Computed values

Formula	System	Theory	Remark	Result
amorphous SiO$_2$ bearing 2.1 trimethylsiloxy (OSiMe3) groups and 2.1 OH per nm²	surface Si atom (bonded to O and 2 C, and to O of the adsorbate; 1.5 Å below the adsorbate-free surface's top heavy atom) beside reacted acetone (turned into C4H9O (with CH3 from the slab, on Si)), areal coverage of 0.69 per square nanometer	PBEsol ΔSCF on r2SCAN+rVV10 geometries	its lab check passed, but had no case like this; one small patch, and a learned potential made the glass; the surface is metastable, as it has a lower form; other products may be lower	core-level Si 2p3/2 binding energy (from the vacuum level of the adsorbate-free surface, calibrated to one measured line) 106.06 eV; core-level Si 2p3/2 binding-energy shift (relative to the substrate's own line) -2.07 eV
β-Si$_3$N$_4$(0001) with 6.0 F and 6.0 NH per nm²	surface Si atom (bonded to 3 N, and to C of the adsorbate; 1.2 Å below the adsorbate-free surface's top heavy atom) beside reacted AlEt3 (split into C4H10AlF (with F from the slab, on F) and C2H5 (on Si)), areal coverage of 0.67 per square nanometer	PBEsol ΔSCF on r2SCAN+rVV10 geometries	its lab check passed, but had no case like this; other products may be lower	core-level Si 2p3/2 binding energy (from the vacuum level of the adsorbate-free surface, calibrated to one measured line) 106.29 eV; core-level Si 2p3/2 binding-energy shift (relative to the substrate's own line) -0.34 eV
Si(110) with a full monolayer of H, one bound to each top Si atom	surface Si atom (bonded to 3 Si, and to Cl of the adsorbate; 2.1 Å below the adsorbate-free surface's top heavy atom) beside reacted ClF3 (split into Cl (on Si) and 3 × F (on Si)), areal coverage of 0.80 per square nanometer	HSE06 ΔSCF on r2SCAN+rVV10 geometries	other products may be lower	core-level Si 2p3/2 binding energy (from the vacuum level of the adsorbate-free surface, calibrated to one measured line) 104.80 eV; core-level Si 2p3/2 binding-energy shift (relative to the substrate's own line) 0.84 eV
(100) surface of Si$_{0.5}$Ge$_{0.5}$ with each dimer capped by OH at silicon and H at germanium, the groups alternating sides along the row	surface Si atom (bonded to O and 2 Si, and to F of the adsorbate; 1.5 Å below the adsorbate-free surface's top heavy atom) beside reacted NF3 (split into F2N (on Ge) and F (on Si)), areal coverage of 0.82 per square nanometer	r2SCAN ΔSCF on r2SCAN+rVV10 geometries	one random arrangement of the alloy; other products may be lower	core-level Si 2p3/2 binding energy (from the vacuum level of the adsorbate-free surface, calibrated to one measured line) 105.43 eV; core-level Si 2p3/2 binding-energy shift (relative to the substrate's own line) 1.79 eV; initial-state part of the Si 2p3/2 shift (relative to the substrate's own line) 0.86 eV; final-state (screening) part of the Si 2p3/2 shift (relative to the substrate's own line) 0.93 eV
hydroxyl-terminated monoclinic ZrO$_2$ (-111) (terminal OH: 2.3 nm⁻², bridging OH: 2.3 nm⁻², H$_2$O: 2.3 nm⁻²)	Si atom (in SiH3; bonded to 3 H, and to O of the surface) of the adsorbed product of the step O-H* + SiH3(NiPr2) → O-SiH3* + HNiPr2, areal coverage of 0.75 per square nanometer	PBEsol ΔSCF on r2SCAN+rVV10 geometries	its lab check passed, but had no case like this; the product may have lower forms	core-level Si 2p3/2 binding energy (from the vacuum level of the adsorbate-free surface, calibrated to one measured line) 105.94 eV